Computed values

We ran r2SCAN on r2SCAN+rVV10 geometries on intact adsorbed CF3COOH on amorphous HfO₂ surface with OH at an areal density of 6.7 nm⁻² (coverage 0.84 × 10¹⁴ cm⁻²) (remark: one small patch, and a learned potential made the glass; at best metastable, as a reacted form is lower; a bond of the surface opens) and found that its change in vacuum level on adsorption (after minus before) is 0.42 eV.
When the adsorbed product of the step O-H* + SiMe2(NMe2)2 → O-SiMe2(NMe2)* + HNMe2 on (101) face of alpha-cristobalite SiO₂ carrying 4.9 hydroxyls per square nanometre as single silanols (coverage 0.61 × 10¹⁴ cm⁻²) is calculated with r2SCAN on r2SCAN+rVV10 geometries (remark: the product may have lower forms), the change in vacuum level on adsorption (after minus before) is -0.63 eV.
When the adsorbed product of the step O-AlCl2* + H2O → O-AlCl(OH)* + HCl (earlier: AlCl3 monomer binds at O-H and loses Cl as HCl) on (0001)-oriented α-Al₂O₃ with its surface hydroxylated to 15.3 bridging OH per nm² (coverage 0.73 × 10¹⁴ cm⁻²) is calculated with r2SCAN on r2SCAN+rVV10 geometries (remark: the product may have lower forms), the change in vacuum level on adsorption (after minus before) is 0.99 eV.
We ran r2SCAN on r2SCAN+rVV10 geometries on the adsorbed product of the step Si-H* + MgCp2 → Si-Mg(C5H5)* + CpH on Si(100)-(2×1):H with H–Si–Si–H dimers (coverage 0.85 × 10¹⁴ cm⁻²) (remark: the product may have lower forms) and found that its change in vacuum level on adsorption (after minus before) is -0.30 eV.
When the adsorbed product of the step O-H* + MoO2Cl2 → O-MoO2Cl* + HCl on hydroxylated MgO(111), with 13.1 bridging OH per nm² (coverage 1.09 per nm²) is calculated with r2SCAN on r2SCAN+rVV10 geometries (remark: the product may have lower forms), the change in vacuum level on adsorption (after minus before) is 2.86 eV.
When intact adsorbed HfCl4 on amorphous InGaZnO4 with 6.9 OH per nm² (coverage 0.86 per nm²) is calculated with r2SCAN on r2SCAN+rVV10 geometries (remark: one small patch, and a learned potential made the glass; the surface is metastable, as it has a lower form; a bond of the surface opens), the change in vacuum level on adsorption (after minus before) is 1.41 eV.
When the adsorbed product of the step N-SiCl3* + NH3 → N-SiCl2(NH2)* + HCl (earlier: SiCl4 binds at N-H and loses Cl as HCl) on β-Si3N4(0001) with 6.0 NH2 and 6.0 NH per nm² (coverage 0.67 per nm²) is calculated with r2SCAN on r2SCAN+rVV10 geometries (remark: the product may have lower forms), the change in vacuum level on adsorption (after minus before) is 0.65 eV.